Simulation summary

Crystal & Space group & System & Functional & Result \\
\hline
Ag$_3$K$_3$Sb$_2$ & R$\bar{3}$m & - & r2SCAN+SOC & electron band mass 0.28 m₀ \\
Cu$_2$ZrY & Amm2 & on the lattice of YZrPd2 & HSE06 & computed band gap 0.00 eV \\